Computed values

| compound | symmetry | system | method | remark | result |
|---|---|---|---|---|---|
| HfMoSi | Pnma | r2SCAN structure, axes b < a < c | r²SCAN + Boltzmann transport with a constant mean free path | this method missed its lab check; a component's sign depends on the scattering that is assumed; the bands' parts of the mean Hall coefficient nearly cancel, so unequal scattering could change even its sign | ordinary R_H at 295 K (H ∥ a, low-field limit, negative if electron-like) 1.39 ×10⁻¹⁰ m³/C; low-field ordinary Hall constant at 295 K for a field applied along the b direction (positive if hole-like) -4.72 ×10⁻¹⁰ m³/C; ordinary weak-field Hall coefficient at 295 K with the field along the c axis (negative for electron-like carriers) 0.353 ×10⁻¹⁰ m³/C; ordinary R_H at 295 K (low-field limit, directional average, negative if electron-like) -0.992 ×10⁻¹⁰ m³/C |
| dissociative electron attachment to gas-phase BCl₂(PH₃) producing BCl₂⁻ and PH₃ | - | - | ωB97M-V//ωB97X-D3(BJ) | not checked against measurements | thermodynamic energy threshold E_thr at 0 K -0.59 eV |
| *CHCHC(CHC)CHCH + *O → *CHCHC(CHC)CHC + *OH on Ni(111) | - | - | rev-vdW-DF2 | not checked against measurements | energy of reaction with all species adsorbed separately 0.18 eV |
| single gas-phase pair of neutral Ti and In atoms | - | lowest electronic state found, classical scattering by the repulsive part of the potential, by centre-of-mass energy | scalar-relativistic LDA | not checked against measurements | σ_m at 100 eV 4.40 Å²; σ_m at 300 eV 2.65 Å²; σ_m at 1000 eV 1.41 Å²; σ_m at 3000 eV 0.723 Å² |
| Y,Ge-codoped polar orthorhombic (Pca2_1) ZrO₂ with Y on 6.25% and Ge on 3.12% of the cation sites and compensating vacancies on 1.56% of the O sites | - | stress-free, one quasi-random Zr29Y2GeO63 cell, single domain, axis 1 the long one and 3 along the polarization as counted from fluorite | LDA | not checked against measurements; functionals disagree widely | piezoelectric strain constant d33 -3.5 pm/V; effective piezoelectric coefficient d33,f of a clamped film along c -4.61 pm/V |
| F at the coincidence interface of Mo(110) with Ru(0001) | - | one solute atom per 1.05 nm², matched at 15:16 surface cells, rotated by 24.7°, Ru strained by 3% and 0.9% | RPBE | not checked against measurements; an idealized interface, with no sites tried inside the Ru | lowest segregation energy, referenced to a substitutional site in bulk Mo (negative values favour segregation) -1.35 eV |
| gaseous CdMe2 | - | name: dimethylcadmium | CCSD(T)//ωB97X-D3(BJ) | not checked against measurements | adiabatic ionisation energy 8.59 eV |
| hydrogen interstitial (H_i) in amorphous In-Zn oxide with In:Zn = 5:1 | - | 174-atom sample no. 6 | HISS | a learned potential made the glass; not checked against measurements | level depth E_C − ε(+1/-1) with each charge at its own most stable site (charge -1 limited to the hydride form) -0.90 eV; E_c − E(+1/-1), lowest-energy site for each charge state -0.90 eV |
| CHNH* → CNH* + H* on Ni/Si-terminated NiSi(111) | - | - | harmonic transition-state theory on r²SCAN+rVV10//rev-vdW-DF2 | the same calculation in rev-vdW-DF2 missed its lab check on barriers | log10 of the forward rate constant in s⁻¹ at 200 °C -1.9; log10 of the forward rate constant in s⁻¹ at 300 °C 0.8; log10 of the forward rate constant in s⁻¹ at 400 °C 2.7; log10 of the site-normalized backward rate constant in s⁻¹ at unit coverages, 300 °C 2.3 |
| C-type yttria | - | (Si_Y + V_O) complex, in its lowest form at each charge | HSE06 | not checked against measurements | lowest eigenvalue of the elastic dipole tensor in charge state +3, with the Fermi level at the VBM (positive for lattice expansion) -14.8 eV; elastic dipole tensor, middle principal component, q = +3, E_F at VBM, positive if the defect expands the lattice -6.6 eV; elastic dipole tensor, max. principal value (q = +3, E_F at VBM, > 0 for expansion) -2.6 eV |
| single gas-phase pair of neutral Be and Hg atoms | - | lowest electronic state found, head-on collision, by centre-of-mass energy | scalar-relativistic LDA | not checked against measurements | closest-approach distance at 1 eV 1.852 Å; closest-approach distance at 3 eV 1.649 Å; closest-approach distance at 10 eV 1.371 Å; closest-approach distance at 30 eV 1.102 Å; closest-approach distance at 100 eV 0.831 Å; closest-approach distance at 300 eV 0.605 Å |
| HCHO adsorbed on Ir(111) precovered with 1.9 (MeCp) per nm² | - | 1.61 nm² cell | optB88-vdW//rev-vdW-DF2 | the same calculation in rev-vdW-DF2 missed its lab check on clean surfaces; an adsorbed state may be short-lived; the clean surface's cell may differ in width | adsorption energy penalty vs. the clean surface (positive = weaker binding) 0.04 eV |